r2SCAN meta-GGA gives ZrOsBe in P6̄2m, hexagonal a formation energy per atom of -0.23 eV atom⁻¹.